{"compound": "NaRuBr3", "space_group": "R-3, rhombohedral", "method": "r²SCAN+rVV10", "energy of formation [eV per atom]": -0.79}
{"compound": "KMn4As3", "space_group": "P4/mmm, tetragonal", "method": "r²SCAN+rVV10", "net moment [μB per atom]": 0.00}
{"compound": "Sc2ZrO5", "space_group": "P-1", "method": "DFT (LDA)", "energy of formation [eV per atom]": -3.86}
{"compound": "LiRaF3", "space_group": "R-3m, rhombohedral", "method": "r²SCAN+rVV10", "highest vibration at Γ, without the longitudinal shift [cm⁻¹]": 539, "frequency of the strongest infrared line [cm⁻¹]": 416, "share of the strongest infrared line in the strength of all [%]": 33, "strength of the strongest infrared line [km/mol per formula unit]": 457, "strength per volume of all the infrared lines [km/mol per Å³]": 20.63}
{"compound": "NaCd(SCN)3", "space_group": "P6_3/m, hexagonal", "method": "HSE06, on the structure from r²SCAN", "electronic permittivity in HSE06": 2.52}
{"compound": "PtCuBi", "space_group": "F-43m, cubic", "method": "r²SCAN+rVV10, from the optical spectrum", "plasma energy of the free electrons [eV]": 6.38}
{"compound": "A15 Nb3Bi", "method": "DFT (r2SCAN)", "lowest plasma frequency of any direction [eV]": 2.10, "highest plasma frequency of any direction [eV]": 2.10, "root-mean-square Fermi velocity [10⁵ m/s]": 3.09, "resistivity times mean free path [10⁻¹⁶ Ω m²]": 36.9, "resistivity times mean free path, along the best axis [10⁻¹⁶ Ω m²]": 36.9, "resistivity times mean free path, along the worst axis [10⁻¹⁶ Ω m²]": 36.9}
{"compound": "BaSrNb2O6", "space_group": "P4/mmm", "method": "DFT (r2SCAN)", "energy of formation [eV per atom]": -3.10}
{"compound": "Ta2Nb3", "space_group": "I4/mmm, tetragonal", "method": "r²SCAN, for the best-conducting or the mean polarisation", "energy of the lowest plasmon for the best-conducting or the mean polarisation [eV]": 13.60}
{"compound": "Ba(N3)Cl", "space_group": "P2_1/m, monoclinic", "system": "gap: HSE06, wavelength: 589, thickness: 500", "method": "an independent-particle absorption spectrum (r²SCAN, shifted to HSE06's gap)", "computed height of the onset of absorption above the band gap [eV]": 0.18, "spread of the onset of absorption between polarisations [eV]": 0.44, "absorption coefficient at 589 nm [per μm]": 0.00, "limiting solar efficiency of a film 500 nm thick [%]": 0.0, "refractive index at 589 nm": 1.89, "birefringence at 589 nm": 0.591}
{"compound": "Ni3MnO4", "space_group": "R-3m, rhombohedral", "method": "r²SCAN+U", "density [g/cm³]": 6.41, "energy above competing phases [meV/atom]": 11}
{"compound": "Ca2HfTiO6", "space_group": "P21/c", "method": "GW (G₀W₀@r²SCAN)", "computed band gap [eV]": 5.14}
{"compound": "Sb2O2ClF", "space_group": "Cm", "method": "HSE06+D3", "computed least direct gap [eV]": 4.08, "density [g/cm³]": 4.69, "energy above competing phases [meV/atom]": 36}
{"compound": "NaBa(BH4)2", "space_group": "R-3m, rhombohedral", "method": "DFT (r2SCAN)", "volume [Å³ per atom]": 10.5}
{"compound": "YbSnGe", "space_group": "Cmcm, orthorhombic", "method": "DFT (r2SCAN)", "density [g/cm³]": 8.42, "energy above competing phases [meV/atom]": 64, "cohesive energy [eV/atom]": 3.58, "states at Fermi level [per eV per atom]": 0.85}
{"compound": "TlF (thallium fluoride)", "space_group": "P-43m, cubic", "method": "hybrid DFT (HSE06)", "computed least direct gap [eV]": 3.22}
{"compound": "Sb5O7I", "space_group": "P-62c, hexagonal", "method": "r²SCAN+rVV10", "net moment [μB per atom]": 0.00}
{"compound": "PtF4 (platinum tetrafluoride)", "space_group": "Fdd2, orthorhombic", "method": "the Bethe-Salpeter equation (on r²SCAN's bands)", "total oscillator strength of the first bright exciton [per nm³]": 0.11, "height of the lowest singlet exciton above the lowest triplet [meV]": 448.7, "best-polarised oscillator strength of the first bright exciton [per nm³]": 0.3, "binding energy of the lowest singlet exciton by the Bethe-Salpeter equation [eV]": 2.143, "separation of the first bright exciton from the lowest singlet [meV]": 245, "separation of the lowest singlet from the first that isn't dark [meV]": 223}
{"compound": "Tl2CdInTe5", "space_group": "Imm2", "method": "r²SCAN+rVV10", "share of sunlight that a flat surface absorbs [%]": 59, "plasmonic quality −ε1/ε2 at 633 nm": 0.00, "reflectance at 633 nm [%]": 26}
{"compound": "NaZrS2", "space_group": "P63/mmc", "method": "PBE, from the Fermi surface", "mean plasma frequency [eV]": 3.80}
{"compound": "CsCrF7", "space_group": "R3", "method": "hybrid DFT (HSE06)", "computed least direct gap [eV]": 2.93}
{"compound": "Y2SnCl2", "space_group": "R-3m, rhombohedral", "method": "r²SCAN+rVV10", "energy of formation [eV per atom]": -1.79}
{"compound": "ZrGe2O6", "space_group": "P-31m, trigonal", "method": "DFT (r2SCAN)", "energy of formation [eV per atom]": -2.44}
{"compound": "AgNbSiO5", "space_group": "Cc, monoclinic", "method": "at 0 K, r²SCAN", "largest clamped Pockels coefficient r [pm/V]": 17.82, "clamped n³r in the best direction [pm/V]": 162.7, "largest clamped n³r over the permittivity along the field [pm/V]": 8.78}
{"compound": "K2CaGeCl6", "space_group": "Fm-3m, cubic", "method": "r²SCAN with spin-orbit coupling", "spin splitting at the valence edge in r2SCAN [meV]": 0.000, "Rashba coefficient of the valence edge in r2SCAN [eV Å]": 0.00, "spin splitting at the conduction edge in r2SCAN [meV]": 0.000, "Rashba coefficient of the conduction edge in r2SCAN [eV Å]": 0.00, "valley splitting of the valence edge in r2SCAN [meV]": 0.000}
{"compound": "ScVB4", "space_group": "Pmmm", "method": "DFT (r2SCAN)", "density [g/cm³]": 4.35, "energy above competing phases [meV/atom]": 30, "cohesive energy [eV/atom]": 6.43, "states at Fermi level [per eV per atom]": 0.11}
{"compound": "Rb2PdI2Br4", "space_group": "I4/mmm, tetragonal", "method": "r²SCAN+rVV10", "hole mass in the heaviest direction [mₑ]": 1.133, "holes' distance to the next band at their edge [eV]": 0.00, "greatest mass of either carrier in any direction [mₑ]": 1.24, "greater of the two carriers' density-of-states masses [mₑ]": 4.08}
{"compound": "LuAlC", "space_group": "P-3m1, trigonal", "method": "DFT (r2SCAN)", "volume [Å³ per atom]": 16.7}
{"compound": "Zr5AlSb3", "space_group": "P6_3/mcm, hexagonal", "method": "PBEsol, Reuss's bound at 300 K", "Reuss bulk modulus at 300 K by PBEsol [GPa]": 117.5}
{"compound": "Li2Si5O11", "space_group": "C2, monoclinic", "method": "r²SCAN+rVV10", "density [g/cm³]": 2.26, "cohesive energy [eV/atom]": 6.19}
{"compound": "PbBiTe", "space_group": "P3m1, trigonal", "system": "compare: mixture", "method": "DFT (LDA)", "volume in LDA [Å³ per atom]": 31.66, "formation energy in LDA [eV per atom]": 0.006}
{"compound": "SrCO3 (strontium carbonate)", "space_group": "Ama2, orthorhombic", "experiment": "SrCO3 (Pnma): formation enthalpy -1220.1 kJ/mol (298 K)", "method": "DFT (r2SCAN)", "energy of formation [eV per atom]": -2.39}